DFT results

r²SCAN+rVV10 gives NbS₂F₂ (#2) an E_f of -2.07 eV atom⁻¹.
r²SCAN+rVV10 predicts that RbLuS₂ (#166) (evaluated at temperature T = 300 K) has a 50% quantile of the κL-weighted phonon frequency distribution for a 100 nm grain size of 67 cm⁻¹ and a 90% quantile of the κL-weighted phonon frequency distribution for a 100 nm grain size of 121 cm⁻¹.
r2SCAN predicts that As₂Te₂O₉ (#9) (remark: signs depend on the cell's orientation) has a r33^ion of 3.95 pm/V, a r31^ion of -1.68 pm/V, a r62^ion of -0.85 pm/V, a r23^ion of -1.19 pm/V, a r53^ion of -0.57 pm/V and a r21^ion of -0.39 pm/V.
r²SCAN + SOC predicts that LaInTe2 (Amm2) (remark: The undoped crystal's own electrons and holes change the coefficient by 10 μV/K or more up to 10¹⁹ per cm³ at 600 K and up to 10²⁰ at 900 K, and the second set's often at heavier doping and lower temperature too. Those values, of which some even have their sign reversed, hang on the gap, and on giving electrons and holes the same relaxation time. r2SCAN usually makes a gap too narrow. HSE06 gives these bands a gap of 0.41 eV) has an intrinsic c-axis thermopower at 300 K of -26 μV K⁻¹, an intrinsic c-axis thermopower at 600 K of 1 μV K⁻¹ and an intrinsic c-axis thermopower at 900 K of 10 μV K⁻¹.
r2SCAN gives CoZr₆Cl₁₅ (#229) (remark: without LO-TO splitting) an ω_max(Γ) of 322 cm⁻¹.
HSE06 + SOC gives holes in AgRhS2 (R-3m) a thermopower at 300 K for a doping level of 1e+18 cm⁻³ of 700 μV K⁻¹, a thermopower at 300 K for a doping level of 1e+19 cm⁻³ of 502 μV K⁻¹, a thermopower at 300 K for a doping level of 1e+20 cm⁻³ of 303 μV K⁻¹ and a thermopower at 300 K for a doping level of 1e+21 cm⁻³ of 107 μV K⁻¹.
r2SCAN predicts that SrLu₂O₄ (#62) has an ω_max of 624 cm⁻¹, a frequency of the uppermost LO branch as q → 0 of 624 cm⁻¹, a DOS-weighted average phonon frequency ωav of 284 cm⁻¹, a Debye temperature from the mean phonon frequency of 545 K, a largest frequency gap in the phonon band structure of 21 cm⁻¹ and a phonon zero-point energy EZP of 52.9 meV atom⁻¹.
r2SCAN gives YAl7N8 (Cm) (remark: signs depend on the cell's orientation) a piezo constant e31 of -0.05 C/m², a piezo constant e32 of 0.27 C/m², a piezo constant e33 of -0.12 C/m² and a piezo constant e35 of -0.38 C/m².